DFT results

BeSiN$_{2}$(100) (Pna2$_{1}$) on a Ga$_{2}$O$_{3}$(100) (C2/m) substrate was studied in r2SCAN+rVV10, where its interfacial work of separation equals 1.63 J m-2, its shortest interatomic distance across the interface equals 1.70 Å and its interface dipole potential step ΔV equals 0.681 eV.